Simulation summary

| compound | space group | theory | remark | maximum local magnetic moment [Bohr magnetons] | μ_0M_s [T] | min(E_non-FM) − EFM [meV per magnetic atom] |
|---|---|---|---|---|---|---|
| monoclinic F4NaNi | P2_1/c | r2SCAN+rVV10 | the magnetic order is undecided | 0.89 | 0.17 | 0.0 |